{"compound": "monoclinic Ca₂RhSn₂", "space_group": "C2/m", "method": "r2SCAN meta-GGA", "unscreened Drude plasma frequency ħω_p [eV]": 3.27, "minimum unscreened plasma energy over polarizations [eV]": 2.27, "lowest plasmon excitation energy [eV]": 12.85, "localized surface plasmon resonance quality factor −ε_1/ε_2 at 633 nm": 0.01, "solar absorptance of an opaque sample [%]": 48, "VLT (10 nm film) [%]": 33}
{"compound": "Mg6Ir5In", "space_group": "Cmmm", "method": "r2SCAN meta-GGA", "unscreened Drude plasma frequency ħω_p [eV]": 4.85, "minimum unscreened plasma energy over polarizations [eV]": 3.92, "lowest plasmon excitation energy [eV]": 15.69, "localized surface plasmon resonance quality factor −ε_1/ε_2 at 633 nm": 0.58, "solar absorptance of an opaque sample [%]": 32, "VLT (10 nm film) [%]": 26}